Calculated properties

Compound	Symmetry	Method	Average Tb Bader charge [e]	Average Ga Bader charge [e]
tetragonal Ga6 Tb1	P4/nbm, #125	DFT (r2SCAN)	1.47	-0.25